First-principles data

InGaAl2O6 (Cm) was studied in DFT-LDA, where its formation energy per atom equals -2.67 eV/atom.

Within DFT (PBE), WCu (Pm-3m) is found to have a formation energy per atom of 0.62 eV/atom.